At the evGW0@r²SCAN level, chalcopyrite silver aluminum sulfide (No. 122) shows a calculated smallest direct gap of 3.425 eV. Experimentally, AgAlS2 (I-42d) has a band gap of 3.13 eV (chalcopyrite). At the AK13 level, K4LiCuAsBi (Cm) shows a mean electron mass of 0.79 m_e. According to MACE-MPA-0 (machine-learned potential), Ga2Mg3Pd4 (No. 164) (under biaxial strain of -1.2% in the (0001) plane) has an energy relative to the unstrained cell of 3.158 meV/atom and a mean in-plane stress, positive in tension of -2.716 GPa. According to LDA, Ti2VSi3 (Amm2) (-0.5% biaxial strain in the (010) plane) has a calculated band gap of 0.00 eV.